## a-Al2O3 with OH coverage of 7.2 nm⁻², C atom (bonded to H, 2 C and Hf; one of 10 alike) of intact adsorbed HfCp2Cl2, θ = 0.90 nm⁻²
r²SCAN ΔSCF on r²SCAN+rVV10 geometries results
remark: not checked against measurements; one small patch, and a learned potential made the glass; the surface is metastable, as it has a lower form
initial-state part of the C 1s shift (relative to C bonded to H, 2 C and Hf in gaseous HfCp2Cl2): -0.10 eV

## bare β-Si3N4(0001), C atom (bonded to O and Mo; C-O 1.13 Å, C-Mo 2.14 Å) of intact adsorbed Mo(CO)6, coverage 0.67 per nm²
r²SCAN ΔSCF on r²SCAN+rVV10 geometries results
remark: not checked against measurements; the surface is metastable, as it has a lower form; at best metastable, as a reacted form is lower
initial-state part of the C 1s shift (relative to C bonded to O and Mo in gaseous hexacarbonylmolybdenum): 0.75 eV

## α-cristobalite SiO2(101) with 2.4 OSiMe3 and 2.4 OH per nm², C atom (in a molecule with no bond to the surface; bonded to H, O and C) of intact adsorbed butanal, coverage 0.61 per nm²
r²SCAN ΔSCF on r²SCAN+rVV10 geometries results
remark: not checked against measurements; one of several forms of this termination; at best metastable, as a reacted form is lower
initial-state part of the C 1s shift (relative to C bonded to H, O and C in gaseous butanal): 0.31 eV

## SiO2 on 4H-SiC(11-20), C atom (bonded to 3 Si at 1.84 to 1.85 Å; 2.3 Å from the defect's centre; 2.2 Å into the 4H-SiC from the interface) at a Si vacancy with added 2 H (charge -1; spin moment 1 μB; 2.1 Å into the 4H-SiC from the interface) in a stack
PBEsol ΔSCF on HSE06 geometries results
remark: atoms' shifts narrowly missed their lab check; one small model of the interface
initial-state part of the C 1s shift (relative to the mean line inside the 4H-SiC without the defect): -0.56 eV

## (100)-oriented Si0.5Ge0.5 with a bare surface (tilted dimers, p(2×2) superstructure), C atom (bonded to H, 2 C and Ru; one of 8 alike) of intact adsorbed RuCp2, θ = 0.82 nm⁻²
r²SCAN ΔSCF on r²SCAN+rVV10 geometries results
remark: not checked against measurements; one random arrangement of the alloy; partly dissociated, with a bond stretched by over 18%
initial-state part of the C 1s shift (relative to C bonded to H, 2 C and Ru in gaseous RuCp2): 1.79 eV

## GaAs(110) (clean surface), C atom (bonded to 3 H and Pt; C-Pt 2.03 Å) of intact adsorbed Pt(MeCp)Me3, θ = 0.74 nm⁻²
r²SCAN ΔSCF on r²SCAN+rVV10 geometries results
remark: not checked against measurements; partly dissociated, with a bond stretched by over 18%
initial-state part of the C 1s shift (relative to C bonded to 3 H and Pt in gaseous Pt(MeCp)Me3): 1.74 eV

## MgO(100) (clean surface), C atom (in C5HF6O2; bonded to H and 2 C) of reacted hexafluoroacetylacetone (enol) (split into C5HF6O2 (on Mg) and H (on O)), θ = 0.71 nm⁻²
r²SCAN ΔSCF on r²SCAN+rVV10 geometries results
remark: not checked against measurements; other products may be lower
initial-state part of the C 1s shift (relative to C bonded to H and 2 C in gaseous Hhfac): -1.11 eV

## GaN(10-10) (clean surface), C atom (bonded to O and Mo; one of 5 alike) of intact adsorbed Mo(CO)6, θ = 1.01 nm⁻²
r²SCAN ΔSCF on r²SCAN+rVV10 geometries results
remark: not checked against measurements
initial-state part of the C 1s shift (relative to C bonded to O and Mo in gaseous hexacarbonylmolybdenum): 0.52 eV

## (0001)-oriented hexagonal La2O3 with a hydroxylated surface carrying 10.0 OH sites per nm², C atom (in C5H7O2; bonded to H and 2 C) of reacted acetylacetone (enol) (split into C5H7O2 (on La) and H (on O)), θ = 0.83 nm⁻²
r²SCAN ΔSCF on r²SCAN+rVV10 geometries results
remark: not checked against measurements; one of several forms of this termination; the surface is metastable, as it has a lower form; other products may be lower
initial-state part of the C 1s shift (relative to C bonded to H and 2 C in gaseous Hacac): -0.77 eV

## adsorbate-free W(110), C atom (in C8H21N2Si; bonded to 2 H, N and C; C-N 1.46 Å, C-C 1.52 Å; one of 2 alike) of reacted SiH2(NEt2)2 (split into C8H21N2Si (on W) and H (on W)), θ = 0.67 nm⁻²
r²SCAN ΔSCF on r²SCAN+rVV10 geometries results
remark: not checked against measurements; other products may be lower
initial-state part of the C 1s shift (relative to C bonded to 2 H, N and C in gaseous SiH2(NEt2)2, after adding the adsorbate-free surface's work function): 1.28 eV

## hydroxylated bixbyite Y2O3(111), with 3.1 bridging OH per nm², C atom (in C5HF6O2; bonded to 3 F and C; one of 2 alike) of reacted hexafluoroacetylacetone (enol) (split into C5HF6O2 (on Y) and H (on O)), coverage 0.52 per nm²
r²SCAN ΔSCF on r²SCAN+rVV10 geometries results
remark: not checked against measurements; other products may be lower
initial-state part of the C 1s shift (relative to C bonded to 3 F and C in gaseous Hhfac, a mean over 2 such atoms): -0.96 eV

## TiN(100) (clean surface), C atom (in C3H9Si; bonded to 3 H and Si; one of 3 alike) of the adsorbed product of the step SiMe3(NHSiMe3) → SiMe3* + NHSiMe3*, θ = 0.86 nm⁻²
r²SCAN ΔSCF on r²SCAN+rVV10 geometries results
remark: not checked against measurements; the program warned about the relaxation's electronic state; the product may have lower forms
initial-state part of the C 1s shift (relative to C bonded to 3 H and Si in gaseous SiMe3(NHSiMe3), after adding the adsorbate-free surface's work function): 0.50 eV

## O(2×1)/Mo(110) with threefold-hollow adsorption at θ_O = 0.5, C atom (bonded to 3 H and C; one of 4 alike) of intact adsorbed Si(OEt)4, θ = 0.89 nm⁻²
r²SCAN ΔSCF on r²SCAN+rVV10 geometries results
remark: not checked against measurements; at best metastable, as a reacted form is lower
initial-state part of the C 1s shift (relative to C bonded to 3 H and C in gaseous Si(OEt)4, after adding the adsorbate-free surface's work function): 1.13 eV

## adsorbate-free Cu(111), C atom (in CH3Al; bonded to 3 H and Al) of the adsorbed product of the step AlMe2* → AlMe* + Me* (earlier: AlMe3 monomer dissociates at its bond to Me), θ = 1.14 nm⁻²
r²SCAN ΔSCF on r²SCAN+rVV10 geometries results
remark: not checked against measurements; the product may have lower forms
initial-state part of the C 1s shift (relative to C bonded to 3 H and Al in gaseous AlMe3, after adding the adsorbate-free surface's work function): 1.31 eV

## Ru(0001), with a full layer of H in fcc hollows, C atom (in a molecule with no bond to the surface; bonded to 3 C) of intact adsorbed benzaldehyde, coverage 0.99 per nm²
r²SCAN ΔSCF on r²SCAN+rVV10 geometries results
remark: not checked against measurements
initial-state part of the C 1s shift (relative to C bonded to 3 C in gaseous benzaldehyde, after adding the adsorbate-free surface's work function): 0.31 eV

## hydroxylated m-HfO2(-111) with terminal and bridging OH coverages of 2.3 and 2.3 nm⁻², C atom (bonded to O and S, and to O of the surface) of intact adsorbed COS, θ = 0.76 nm⁻²
r²SCAN ΔSCF on r²SCAN+rVV10 geometries results
remark: not checked against measurements; at best metastable, as a reacted form is lower
initial-state part of the C 1s shift (relative to C bonded to O and S in gaseous COS): 0.55 eV